Task: estimate the MACE-MPA-0 (machine-learned potential) result for TaRuCoNi [Pmmm, #47] (remark: without LO-TO splitting).
Answer: ω<sub>max</sub>(Γ) 222 cm-1